First-principles data

With r2SCAN, we obtain for Cr_Si in titanium silicide Ti5Si3 [P63/mcm] (rich limits set by the pure elements or spontaneous vacancies, ignoring other compounds) (remark: not checked against measurements) a Cr impurity formation energy in the Ti-rich limit, referenced to bulk Cr of 1.07 eV and a Cr impurity formation energy in the Si-rich limit, referenced to bulk Cr of 3.24 eV.
With optB86b-vdW on r2SCAN geometries, we obtain for Os on Si's site in ZrSi2 [Cmcm] (the lowest of the inequivalent sites, rich limits set by the pure elements or spontaneous vacancies, ignoring other compounds) (remark: not checked against measurements) an Os impurity formation energy in the Zr-rich limit, referenced to bulk Os of 0.33 eV and an Os impurity formation energy in the Si-rich limit, referenced to bulk Os of 1.33 eV.
With r2SCAN+rVV10//rev-vdW-DF2, we obtain for AlH(CH3)2 adsorbed on Al/Ni-terminated NiAl(110) precovered with 3.0 Me-amd per nm² (1.64 nm² cell, Me-amd: N,N'-dimethylacetamidinate) (remark: a rough estimate, and no saddle) a penetration energy of the molecule through the preadsorbed layer vs. gas phase of 0.05 eV.
Calculations on the v_N–B_Al complex in wurtzite AlN (charge +3, Cs symmetry, atom: the defect's B, with 3 N as neighbours) with r2SCAN yield a highest local vibrational mode (LVM) frequency with only this atom allowed to move of 829 cm^-1, a ν̃_E (intermediate-stiffness axis, all other atoms fixed) of 804 cm^-1 and an Einstein wavenumber along the softest principal axis (all other atoms fixed) of 686 cm^-1.
With HSE06, we obtain for the Zr_Al–Ca_Al complex in alpha-Al2O3 (charge -1, spin 1/2, about C3 symmetry, nucleus: Zr with 6 O at 2.07 to 2.14 Å, part of the defect and with the most spin) (remark: hardly checked against measurements for such a metal; much of the isotropic part may be the PAW potential's error; the isotropic part is numerically unsure by about 3 MHz; the orbital term is left out, and may be large; the isotropic part lacks core polarization) a ⁹¹Zr principal hyperfine coupling constant of smallest magnitude of 27.5 MHz, an intermediate-magnitude principal value of the ⁹¹Zr hyperfine tensor of 89.0 MHz and a ⁹¹Zr principal hyperfine coupling constant of largest magnitude of 89.0 MHz.
Calculations on La on B's site in BN [F-43m] (charge +2, no free-carrier scattering) with r2SCAN + T-matrix and Boltzmann transport (remark: this method missed its lab check on dopants that give free carriers; the defect's scattering is probably a little low) yield a defect concentration for a 10% reduction in lattice thermal conductivity at 300 K of 2e+18 cm^-3 and a defect concentration for a 50% reduction in lattice thermal conductivity at 300 K of 3.5e+19 cm^-3.
Calculations on Cr_Al in Ti-Al compound TiAl3 [I4/mmm] (the lowest of the inequivalent sites, rich limits set by the pure elements or spontaneous vacancies, ignoring other compounds) with optB86b-vdW on r2SCAN geometries (remark: not checked against measurements) yield a Cr impurity formation energy in the Ti-rich limit, referenced to bulk Cr of 1.01 eV and a Cr impurity formation energy in the Al-rich limit, referenced to bulk Cr of 1.55 eV.
Calculations on adsorbed CF on a bare monoclinic HfO2 (-111) surface (coverage 0.76 per nm², reacted: split into C (on Hf and O) and F (on Hf), 1 C-F bond opened) with RPBE-D3//r2SCAN+rVV10 (remark: not checked against measurements; other products may be lower) yield a reactive adsorption energy relative to the gas-phase molecule (negative = exothermic) of -3.57 eV.